First-principles data

| formula | symmetry | case | method | remark | result |
|---|---|---|---|---|---|
| (001)Si/SiO2 structure (model no. 3) | - | Si atom (bonded to 1 H at 1.47 Å, 2 O at 1.62 to 1.76 Å and 1 Si at 2.31 Å; bonded to the added H; 0.2 Å into the Si from the interface) at interstitial H (charge +1; 0.5 Å into the amorphous SiO2 from the interface) in a stack | r²SCAN ΔSCF on HSE06 geometries | atoms' shifts narrowly missed their lab check; one small model of the interface; includes a wider rearrangement of the stack; the frozen core made Si's shifts 12% too large in test molecules | change in the same atom's Si 2p binding energy on introducing the defect 0.60 eV |
| polar-face SiO2/4H-SiC interface model 4 | - | Si atom (bonded to 4 O at 1.62 to 1.65 Å; 1.8 Å into the amorphous SiO2 from the interface at the Si face (0001) of 4H-SiC) in a stack | PBEsol ΔSCF on HSE06 geometries | atoms' shifts narrowly missed their lab check; one small model of the interface; the frozen core made Si's shifts 12% too large in test molecules; includes this model's interface dipole | Si 2p binding energy shift relative to the average inside the 4H-SiC 2.25 eV; initial-state part of the Si 2p XPS chemical shift, measured from the mean peak position inside the 4H-SiC 1.02 eV; final-state contribution to the Si 2p core-level shift relative to the mean line inside the 4H-SiC 1.23 eV |
| diamond cubic Si | Fd-3m | substitutional Zn dopant neighboring a substitutional Se dopant, charge 0, atom: Si with 3 Si at 2.35 to 2.36 Å and 1 Se at 2.45 Å, 2.4 Å from the defect | HSE06 ΔSCF on r²SCAN geometries | such values missed their lab check; one k-point can split like atoms by about 0.3 eV; the frozen core may make Si's shifts 10 to 20% too large | Si 2p BE shift vs. pristine crystal 0.94 eV |